HSE06 ΔSCF on r2SCAN geometries gives an arsenic self-interstitial in gallium arsenide (charge +1, atom: As with 1 Ga at 2.30 Å and 2 As at 2.43 Å, part of the defect) (remark: such values missed their lab check; one k-point can split like atoms by about 0.3 eV) an As 3d core-level shift (CLS) referenced to the ideal bulk crystal of 0.40 eV.